Simulation summary

Q: What does r2SCAN+D3(BJ) give for Sb3Se4 (C2/m) (remark: doubtful: the cells may differ in a second way, such as a distortion that only some of them made, so their differences needn't come from the stated change)?
A: The density of electronic states g(E) within roughly 0.2 eV on either side of the Fermi level is 0.277 states/eV per atom.

Task: estimate the r2SCAN+rVV10 result for an ultrathin sheet of Hf₅SSe₈Te (Cm) (2 layers).
Answer: EA 4.98 eV

Task: estimate the DFT-r2SCAN result for a slab cut parallel to the (100) plane of CaCo₂Si₂ (about 10 Å thick, with Zn for the outermost Co).
Answer: density of electronic states g(E) within roughly 0.2 eV on either side of the Fermi level 0.545 states/eV per atom

Task: estimate the DFT (LDA) result for the (100) NpFe₂Si₂ surface (I4/mmm) (7.8 Å film) (remark: doubtful).
Answer: magnetic moment per atom 0.40 μ_B/atom

Q: What does DFT-HSE06 give for neutral antisite arsenic on the phosphorus sublattice (site 3 of 5) in TaNb₇AsP₇ (P2) (32-atom cell)?
A: The density of electronic states g(E) within roughly 0.4 eV on either side of the Fermi level is 0.149 states/eV per atom.

Q: What does SevenNet-l3i5+D3(BJ) (machine-learned potential) give for Y₄N₂Br₃Cl₃ (Cm)?
A: The compression modulus is 27 GPa.

Q: What does DFT-r2SCAN give for Ag₂ZnCoTeO₆ (C2)?
A: The ρ_calc is 6.126 g/cm3, the mean nearest-neighbour distance is 1.995 Å, the unit cell dimension a is 5.324 Å, the b is 9.200 Å, the lattice parameter c is 6.301 Å and the conventional-cell β is 98.07 degrees.

Task: estimate the HSE12 result for the (100) MgZrSn surface (P4/nmm) (10.2 Å film).
Answer: theoretical bandgap 0.00 eV

Task: estimate the PET-OMat-S (machine-learned potential) result for Ti₂PtAl₃ (P6₃/mmc).
Answer: volume 15.8 Å³ per atom

Q: What does DFT-PBEsol give for substitutional lanthanum on the neodymium site in NdRu₂Si₂ (I4/mmm) (1 in 5)?
A: The unit cell dimension a is 4.174 Å, the lattice parameter c is 9.665 Å, the mean distance between the dopant and its 18 nearest neighbours is 3.252 Å and the relative change in volume per atom is 0.853 %.

Task: estimate the HISS result for substitutional gallium on the aluminum site (site 1 of 5) in Sr₂AuAl₇ (P4mm) (1 in 28).
Answer: density of electronic states g(E) within roughly 0.4 eV on either side of the Fermi level 0.235 states/eV per atom

Task: estimate the DFT-r2SCAN result for ScZr₄Cu (P4/mmm).
Answer: unit cell dimension a 3.208 Å, lattice parameter c 12.52 Å, ρ_calc 6.099 g/cm3, mean nearest-neighbour distance 3.008 Å and minimum nearest-neighbour distance 2.843 Å

Task: estimate the HISS result for the (112̄0) SrRhF₆ surface (R3̄m) (7.2 Å film) (remark: doubtful: this k-mesh is coarse for a metal).
Answer: EA 6.71 eV

Task: estimate the DFT-r2SCAN result for the (100) inverse perovskite Ba₃GeO surface (Pnma) (7.5 Å film).
Answer: IP 1.78 eV

Task: estimate the DFT-PBEsol result for TaRhCoZn (I-4m2).
Answer: formation energy from the elements -0.39 eV per atom

Task: estimate the DFT-r2SCAN result for Ti₂NiAl (I4/mmm).
Answer: density of electronic states g(E) within roughly 0.2 eV on either side of the Fermi level 1.028 states/eV per atom

Q: What does r2SCAN+rVV10 give for a sheet of ZrSn2S4Se2 (C2/m) (2 layers)?
A: The IP is 6.62 eV.

Q: What does DFT-r2SCAN give for the (100) MgPd₅Zn₂ surface (I4/mmm) (8.2 Å film)?
A: The E_surf is 1.50 J/m2.

Task: estimate the r2SCAN+SOC result for ScAuGa (P6₃/mmc).
Answer: density of electronic states g(E) within roughly 0.2 eV on either side of the Fermi level 0.515 states/eV per atom

Task: estimate the SevenNet-0 (machine-learned potential) result for V5CrPd2 (P-4m2).
Answer: volume 13.7 Å³ per atom

Task: estimate the DFT-r2SCAN result for YRh₂Zn₃ (P6/mmm).
Answer: density of electronic states g(E) within roughly 0.4 eV on either side of the Fermi level 0.572 states/eV per atom

Q: What does HISS give for the (110) zircon-type ScVO₄ surface (4.8 Å film)?
A: The EA is 4.40 eV.

Q: What does DFT-HSE06 give for substitutional lead on the aluminum site in GaAlNP (P4̄m2) (1 in 8)?
A: The substitution energy E_sub is 3.63 eV.

Task: estimate the r2SCAN+SOC result for the (001) TiGaAl surface (I4₁/amd) (18.0 Å film).
Answer: E_surf 1.74 J/m2